First-principles data

r²SCAN gives the crystalline IrW–amorphous hafnium oxide interface, interfacial oxygen 7 nm⁻² (remark: a learned potential made the glass) a vacuum WF of the gate electrode with the dielectric removed of 6.082 eV and an unrelaxed W_sep of 2.328 J/m^2. r²SCAN predicts that the HfMn–amorphous alumina interface (remark: a learned potential made the glass) has a vacuum WF of the gate electrode with the dielectric removed of 3.448 eV and an unrelaxed W_sep of 3.473 J/m^2. r²SCAN predicts that crystalline PtTc on amorphous HfO2 with 2 O/nm² between them (remark: a learned potential made the glass) has a vacuum WF of the gate electrode with the dielectric removed of 5.609 eV and an unrelaxed W_sep of 2.001 J/m^2. r²SCAN predicts that the crystalline Cu₃Ir–amorphous alumina interface, interfacial oxygen 7 nm⁻² (remark: a learned potential made the glass) has a vacuum WF of the gate electrode with the dielectric removed of 5.692 eV and an unrelaxed W_sep of 2.088 J/m^2. r²SCAN predicts that the crystalline tantalum carbide–amorphous hafnium oxide interface, interfacial oxygen 2 nm⁻² (remark: a learned potential made the glass) has a vacuum WF of the gate electrode with the dielectric removed of 5.495 eV and an unrelaxed W_sep of 4.054 J/m^2. r²SCAN predicts that the Tl₃Ir–amorphous alumina interface (remark: a learned potential made the glass) has a vacuum WF of the gate electrode with the dielectric removed of 3.441 eV and an unrelaxed W_sep of 0.317 J/m^2. r²SCAN predicts that the crystalline ReTa–amorphous alumina interface, interfacial oxygen 7 nm⁻² (remark: a learned potential made the glass) has a vacuum WF of the gate electrode with the dielectric removed of 5.422 eV and an unrelaxed W_sep of 2.590 J/m^2. r²SCAN predicts that the largely disordered BeIr–amorphous zirconia interface, interfacial oxygen 2 nm⁻² (remark: a learned potential made the glass) has a vacuum WF of the gate electrode with the dielectric removed of 4.814 eV and an unrelaxed W_sep of 3.449 J/m^2. r²SCAN predicts that the largely disordered BeNb–amorphous hafnium silicate interface, interfacial oxygen 2 nm⁻² (remark: a learned potential made the glass) has a vacuum WF of the gate electrode with the dielectric removed of 3.922 eV and an unrelaxed W_sep of 2.376 J/m^2. r²SCAN predicts that the crystalline Ti₃TaC₄–amorphous hafnium oxide interface, interfacial oxygen 2 nm⁻² (remark: a learned potential made the glass) has a vacuum WF of the gate electrode with the dielectric removed of 4.812 eV and an unrelaxed W_sep of 3.645 J/m^2. r²SCAN gives the GaV–amorphous hafnium oxide interface (remark: a learned potential made the glass) a vacuum WF of the gate electrode with the dielectric removed of 4.273 eV and an unrelaxed W_sep of 0.950 J/m^2. r²SCAN gives the crystalline Ta₃ZrN₄–amorphous alumina interface, interfacial oxygen 2 nm⁻² (remark: a learned potential made the glass) a vacuum WF of the gate electrode with the dielectric removed of 5.677 eV and an unrelaxed W_sep of 2.121 J/m^2. r²SCAN gives the largely disordered Ca₃Pb–amorphous zirconia interface, interfacial oxygen 2 nm⁻² (remark: a learned potential made the glass) a vacuum WF of the gate electrode with the dielectric removed of 3.157 eV and an unrelaxed W_sep of 3.938 J/m^2. r²SCAN gives crystalline Zr3MoN4 on amorphous ZrO2 with 7 O/nm² between them (remark: a learned potential made the glass) a vacuum WF of the gate electrode with the dielectric removed of 5.345 eV. r²SCAN predicts that crystalline IrOs on amorphous ZrO2 with 2 O/nm² between them (remark: a learned potential made the glass) has a vacuum WF of the gate electrode with the dielectric removed of 5.832 eV and an unrelaxed W_sep of 1.942 J/m^2. r²SCAN predicts that the Ta₃Ga–amorphous hafnium oxide interface (remark: a learned potential made the glass) has a vacuum WF of the gate electrode with the dielectric removed of 4.121 eV and an unrelaxed W_sep of 2.163 J/m^2. r²SCAN gives the largely disordered PbZr–amorphous alumina interface (remark: a learned potential made the glass) a vacuum WF of the gate electrode with the dielectric removed of 3.602 eV and an unrelaxed W_sep of 2.268 J/m^2. r²SCAN gives the crystalline Ti₃HfN₄–amorphous zirconia interface (remark: a learned potential made the glass) a vacuum WF of the gate electrode with the dielectric removed of 2.525 eV and an unrelaxed W_sep of 2.228 J/m^2. r²SCAN predicts that the crystalline Nb₃ZrN₄–amorphous zirconia interface, interfacial oxygen 2 nm⁻² (remark: a learned potential made the glass) has a vacuum WF of the gate electrode with the dielectric removed of 4.829 eV and an unrelaxed W_sep of 3.947 J/m^2. r²SCAN gives largely disordered CdSc on amorphous ZrO2 with 2 O/nm² between them (remark: a learned potential made the glass) a vacuum WF of the gate electrode with the dielectric removed of 3.296 eV and an unrelaxed W_sep of 4.658 J/m^2. r²SCAN gives the largely disordered LuNi–amorphous zirconia interface (remark: a learned potential made the glass) a vacuum WF of the gate electrode with the dielectric removed of 3.148 eV and an unrelaxed W_sep of 4.813 J/m^2. r²SCAN predicts that the crystalline HfV–amorphous hafnium oxide interface, interfacial oxygen 7 nm⁻² (remark: a learned potential made the glass) has a vacuum WF of the gate electrode with the dielectric removed of 3.573 eV and an unrelaxed W_sep of 2.554 J/m^2. r²SCAN gives Tl3W on amorphous Al2O3 (remark: a learned potential made the glass) a vacuum WF of the gate electrode with the dielectric removed of 3.584 eV and an unrelaxed W_sep of 0.357 J/m^2. r²SCAN predicts that the Fe₃Ru–amorphous hafnium oxide interface (remark: a learned potential made the glass) has a vacuum WF of the gate electrode with the dielectric removed of 4.245 eV and an unrelaxed W_sep of 2.221 J/m^2.